Simulation summary

Within HSE06 with spin–orbit coupling, Al0.5Ga0.5As0.125P0.875/AlAs0.25P0.75 on GaP(001) is found to have an electron barrier from the first layer into the second of -0.299 eV, a hole barrier from the first layer into the second of 0.188 eV, a theoretical first layer's gap of 2.087 eV and a theoretical second layer's gap of 1.975 eV. Within HSE06 with spin–orbit coupling, the AlN/Al0.1875Ga0.8125N interface grown on AlN(0001) is found to have an electron barrier from the first layer into the second of -1.211 eV, a theoretical first layer's gap of 5.636 eV and a theoretical second layer's gap of 3.693 eV.